Simulation summary

Task: estimate the r2SCAN on r2SCAN+rVV10 geometries result for an O atom (in C6H20HfN3O3Sn; bonded to Hf and Sn; accepting an H bond from O) of the adsorbed product of the step Sn-O-H* + Hf(NMe2)4 → Sn-O-Hf(NMe2)3* + HNMe2 (earlier: SnCl4 binds at O-H and loses Cl as HCl, then H2O replaces the grafted group's Cl with OH, releasing HCl (three times)) on α-cristobalite SiO2(101) with 4.9 single silanols per nm² (coverage 0.61 per nm²) (remark: the product may have lower forms).
Answer: Bader charge on O in the ground state -1.24 e, final-state Bader charge of O, including the core-hole charge -0.76 e and number of electrons gained by the adsorbate on core-hole formation from Bader analysis, which overestimates the charge transfer 0.16